Computed values

PET-MAD-S 1.6+D3(BJ) (machine-learned potential) gives ZnN$_{6}$ [C2] a bulk elastic modulus of 21 GPa.

MACE-MPA-0 (machine-learned potential) predicts that MgFeC2O6 [R-3] has a bulk elastic modulus of 107 GPa.

PET-OMat-S (machine-learned potential) gives YbPt5 [P6/mmm] a bulk elastic modulus of 188 GPa.

PBEsol predicts that SrCu$_{2}$GeSb$_{2}$ [P$\bar{3}$m1] has a bulk elastic modulus of 59 GPa.

PBEsol predicts that Fe$_{12}$NiPd$_{3}$ [Pm$\bar{3}$m] has a bulk elastic modulus of 199 GPa.

PET-OMat-S (machine-learned potential) gives Ti3Ga4 [Immm] a bulk elastic modulus of 110 GPa.

r2SCAN predicts that Mg$_{2}$SbP$_{3}$ [Cmc2$_{1}$] has a bulk elastic modulus of 58 GPa.

PBEsol predicts that YScSb [I4/mmm] has a bulk elastic modulus of 75 GPa.

PET-OMAD-S (machine-learned potential) predicts that Pb$_{3}$Se$_{4}$ [C2/m] has a bulk elastic modulus of 30 GPa.

PET-OMat-S (machine-learned potential) gives Ti$_{2}$In$_{3}$ [Fdd2] a bulk elastic modulus of 78 GPa.

HSE12s predicts that SrScS$_{2}$ [R$\bar{3}$m] (constrained to the CaScS$_{2}$ lattice) has a bulk elastic modulus of 111 GPa.

PET-OMAD-S (machine-learned potential) gives Bi$_{3}$Sb$_{2}$Se$_{2}$ [C2/m] a bulk elastic modulus of 44 GPa.

PBEsol gives CdAuF$_{5}$ [P$\bar{1}$] (constrained to the CaAuF$_{5}$ lattice) a bulk elastic modulus of 18 GPa.

r2SCAN predicts that BaRa$_{2}$Sc$_{3}$Si$_{3}$H$_{3}$ [R3] has a bulk elastic modulus of 38 GPa.

rVV10 predicts that C$_{6}$H$_{18}$B$_{3}$Cl$_{6}$N$_{3}$Ge$_{3}$ [R3c] (constrained to the C$_{6}$H$_{18}$B$_{3}$Cl$_{6}$N$_{3}$Si$_{3}$ lattice) has a bulk elastic modulus of 16 GPa.

MACE-MPA-0 (machine-learned potential) predicts that VAg3 [I4/mmm] (remark: not the ground state) has a bulk elastic modulus of 86 GPa.